tetragonal VRuNiSi (space group I-4m2), at a pressure of 16 GPa | MACE-MPA-0 (machine-learned potential) | atomic volume: 11.8 Å3/atom